Q: What does r2SCAN give for BaLa2MgS5 (space group I4/mcm, tetragonal) (-1% uniaxial deformation along [110])?
A: The cell volume per atom is 24.8 A^3/atom.

Q: What does MACE-MPA-0 (machine-learned potential) give for CaMgSc8Cd2Zn4 (space group P2/m, monoclinic)?
A: The cell volume per atom is 21.4 A^3/atom.

Q: What does PBEsol give for TiTaFeIr (space group F-43m, cubic)?
A: The cell volume per atom is 14.5 A^3/atom.

Task: estimate the PBEsol result for Rb2AgTlF6 (space group C2/m, monoclinic) (+2% uniaxial deformation along [100]).
Answer: cell volume per atom 18.0 A^3/atom